First-principles data

CsPdRbSe2 (space group Imm2, No. 44), (100)-oriented surface, 7.6 Å film by r2SCAN => surface energy γ 0.6 J/m²
Ag2SrZn (space group R3m, No. 160), (11-20)-oriented surface, 4.5 Å film by MS-B86bl (remark: doubtful: it includes the strain energy of another functional's geometry) => surface energy γ 0.6 J/m²
AuBaGa2Mg (space group Imm2, No. 44), (100)-oriented surface, 11.1 Å film by r2SCAN => surface energy γ 0.9 J/m²
orthorhombic BeSiN2 (space group Pna21), (010) surface, 14.4 Å film by PBEsol => surface energy γ 2.6 J/m²
V2W5 (space group C2/m, No. 12), (001)-oriented surface, 6.9 Å film by r2SCAN => surface energy γ 4.0 J/m²
GeNiPdSi (space group Pmc2_1, No. 26), (010)-oriented surface, 17.8 Å film by PET-OMat-S (machine-learned potential) => surface energy γ 1.3 J/m²
AlSbTi4 (space group C2/m, No. 12), (110)-oriented surface, 6.8 Å film by HSE06 (remark: doubtful: it includes the strain energy of another functional's geometry) => surface energy γ 2.0 J/m²
Rh5Sn (space group C2/m, No. 12), (010)-oriented surface, 3.9 Å film by vdW-DF-cx (remark: doubtful: it includes the strain energy of another functional's geometry) => surface energy γ 2.4 J/m²
Ba2SeTe (space group Pmmn, No. 59), (010)-oriented surface, 6.8 Å film by SevenNet-0 (machine-learned potential) => surface energy γ 0.2 J/m²
A15 Fe (space group Pm-3n, No. 223), (001)-oriented surface, 5.0 Å film by HSE06 (remark: doubtful: it includes the strain energy of another functional's geometry) => surface energy γ 2.0 J/m²; vs measured: Fe (Im-3m): mean surface energy = 1.95 J/m² (in ultra high vacuum or helium)
Ag7Pd2 (space group P-31m, No. 162), (10-10)-oriented surface, 4.3 Å film by LDA (remark: doubtful: it includes the strain energy of another functional's geometry) => surface energy γ 1.8 J/m²
Y3PtZn2 (space group P-3m1), (10-10) surface, 8.5 Å film by r2SCAN => surface energy γ 1.2 J/m²
Ce3Rh2 (space group R-3), (10-11) surface, 13.4 Å film by MACE-MPA-0 (machine-learned potential) => surface energy γ 0.8 J/m²
In4Sn5 (space group C2/m), (010) surface, 4.8 Å film by HSE06 (remark: doubtful: it includes the strain energy of another functional's geometry) => surface energy γ 0.4 J/m²
CrNa2O4 (space group I-42m, No. 121), (100)-oriented surface, 11.0 Å film by WC (remark: doubtful: it includes the strain energy of another functional's geometry) => surface energy γ 0.3 J/m²
Al3As3GaSb (space group P3m1, No. 156), (11-20)-oriented surface, 10.2 Å film by MACE-MPA-0 (machine-learned potential) => surface energy γ 0.5 J/m²